Computed values

zinc at a Σ5 coincidence-site-lattice symmetric tilt boundary in fcc Ir, (210) plane and [001] tilt axis, substituting for Ir, 6.05 solute atoms per nm² by DFT (r2SCAN) -> nearest-neighbour Zn–Ir spacing (minimum) 2.39 Å, Zn solute Bader net charge 0.58 e, Δδn (normal expansion, relative to clean GB) -0.16 Å
free-standing β-Ga2O3 (100) slab (C2/m phase) with 6 cation layers, indexed on a 12.2 × 3.0 × 5.8 Å cell, 2×1 cell, with 2 HF taken up on each face per 35 Å² cell by one-shot HSE06 on r²SCAN+rVV10 orbitals and geometries (remark: not checked against measurements; sensitive to the arrangement of H; the k-mesh can miss a band edge) -> average bulk-based EA of the two surfaces 4.36 eV